Computed values

According to r2SCAN meta-GGA, La6In2Au10Ag3Ga9 [P2] (far pair) has a DOS within ~0.4 eV of EF of 0.498 states/eV per atom and an energy of the pair relative to the two isolated defects of 0.191 eV.

At the HSE06 hybrid DFT level, Pb substituting for Ir in NbIr3 [Pm-3m] (1 in 24) shows a DOS within ~0.4 eV of EF of 0.277 states/eV per atom.

According to r2SCAN meta-GGA, silicon replacing antimony (SiSb) in AuInSb [F-43m] (1 out of 8) (remark: doubtful) has a DOS within ~0.4 eV of EF of 0.470 states/eV per atom.

At the HSE06 hybrid DFT level, a neutral vacancy on the gallium sublattice (VGa) in Ba3Zn4Ga2 [C2/m] (supercell size: 27 atoms) shows a DOS within ~0.4 eV of EF of 0.691 states/eV per atom.

At the r2SCAN+rVV10 level, aluminum replacing germanium (AlGe) in Sr2Cu3Ga4Ge [P-4m2] (1 out of 4) shows a DOS within ~0.4 eV of EF of 0.372 states/eV per atom.

According to HSE12, a neutral zinc-on-copper antisite defect (ZnCu) in Sc4Cu2ZnAl [R-3m] (supercell size: 32 atoms) has a DOS within ~0.4 eV of EF of 0.452 states/eV per atom.

According to HSEsol, O substituting for N in Zr3InN [Cmcm] (1 in 6) has a DOS within ~0.4 eV of EF of 0.393 states/eV per atom.

At the HISS level, ZrTaSe2Te2 [P-3m1] shows a DOS within ~0.4 eV of EF of 0.313 states/eV per atom.

According to HSEsol, P substituting for N (site 1 of 2) in In3N2As [P3m1] (1 in 8) has a DOS within ~0.4 eV of EF of 0.096 states/eV per atom.

At the r2SCAN meta-GGA level, a neutral tellurium-on-silicon antisite defect (TeSi) in Y8Si3PTe4 [R-3m] (supercell size: 32 atoms) shows a DOS within ~0.4 eV of EF of 0.273 states/eV per atom.

At the HSE06 hybrid DFT level, the neutral zirconium self-interstitial (Zr_i) in Zr2Mo2C3 [R3m] (supercell size: 28 atoms) shows a DOS within ~0.4 eV of EF of 0.309 states/eV per atom.

According to GGA-PBEsol, scandium replacing hafnium (ScHf) in HfAg3S4 [P-43m] (1 out of 4) has a DOS within ~0.4 eV of EF of 0.731 states/eV per atom.

According to OFR2, silver replacing tungsten (AgW) in WP2 [Cmc2_1] (dopant: Ag, 12.5%) has a DOS within ~0.4 eV of EF of 0.276 states/eV per atom.

At the BLYP level, TaIrSi [Pnma] shows a DOS within ~0.4 eV of EF of 0.320 states/eV per atom.

At the r2SCAN+SOC level, a neutral vacancy on the sulfur sublattice (VS) in Pd5S2 [P-1] (supercell size: 28 atoms) shows a DOS within ~0.4 eV of EF of 0.581 states/eV per atom.

At the mTASK level, a neutral scandium-on-magnesium antisite defect (ScMg) (next to 4 Mg and 4 Zn) in Mg2ScZn [F-43m] (supercell size: 32 atoms) shows a DOS within ~0.4 eV of EF of 0.391 states/eV per atom.

According to GGA-PBEsol, Hf2Ta2C3 [R3m] (remark: doubtful: the average over energy may be far from the value at the Fermi level itself, and can even change the other way) has a DOS within ~0.4 eV of EF of 0.422 states/eV per atom.

According to r2SCAN meta-GGA, Sc4SnSe3 [Cmmm] has a DOS within ~0.4 eV of EF of 0.454 states/eV per atom.

At the DFT-LDA level, SrPt3Al2 [P6/mmm] shows a DOS within ~0.4 eV of EF of 0.311 states/eV per atom.

At the GGA-PBEsol level, Be substituting for Sn in Ti3Sn [Pm-3m] (1 in 8) shows a DOS within ~0.4 eV of EF of 1.385 states/eV per atom.

At the r2SCAN meta-GGA level, rock-salt InSe shows a DOS within ~0.4 eV of EF of 0.411 states/eV per atom.

According to HISS, scandium replacing zirconium (ScZr) in Zr2Zn3Al3 [Pmmm] (1 out of 8) has a DOS within ~0.4 eV of EF of 0.226 states/eV per atom.

According to r2SCAN+SOC, indium replacing silicon (InSi) (site 2 of 5) in Ge6Si5C [Pmm2] (1 out of 20) has a DOS within ~0.4 eV of EF of 0.091 states/eV per atom.

At the OFR2 level, a neutral vacancy on the aluminum sublattice (VAl) (4-fold site) in LaGaAl3 [I4mm] (supercell size: 45 atoms) shows a DOS within ~0.4 eV of EF of 0.467 states/eV per atom.

At the mBEEF level, Pt3Ge2Si2 [P-1] shows a DOS within ~0.4 eV of EF of 0.291 states/eV per atom.

At the HSE06 hybrid DFT level, Mg2Au2Ag [P4/mbm] (remark: doubtful) shows a DOS within ~0.4 eV of EF of 0.251 states/eV per atom.

According to HSE06 hybrid DFT, a neutral vacancy on the cesium sublattice (VCs) in CsTe2O6 [Fd-3m] (supercell size: 36 atoms) has a DOS within ~0.4 eV of EF of 0.064 states/eV per atom.

According to HSE12, Al substituting for Co in Sc2CoGa [P4/mmm] (1 in 8) has a DOS within ~0.4 eV of EF of 0.301 states/eV per atom, a spin polarisation of the electronic states near the Fermi level of 16.62 %, a net μ_spin per cell of 7.371 μB and a largest atomic spin magnetic moment of 1.856 μB.

According to HSE03, gallium replacing zinc (GaZn) (next to 4 Ru and 8 Zn) in RuAg2Zn5 [C2/m] (1 out of 20) (remark: doubtful: the average over energy may be far from the value at the Fermi level itself, and can even change the other way) has a DOS within ~0.4 eV of EF of 0.308 states/eV per atom.

At the GGA-PBEsol level, Pt2In3 [P-3m1] shows a DOS within ~0.4 eV of EF of 0.242 states/eV per atom.

According to r2SCAN meta-GGA, cobalt replacing ruthenium (CoRu) (site 5 of 7) in Ru7Rh2Ni [P3m1] (dopant: Co, 3.57%) has a DOS within ~0.4 eV of EF of 1.027 states/eV per atom.

At the GGA-PBEsol level, VSn3S6Se2 [Cm] shows a DOS within ~0.4 eV of EF of 0.399 states/eV per atom, a spin polarisation of the electronic states near the Fermi level of 42.78 % and a largest atomic spin magnetic moment of 0.727 μB.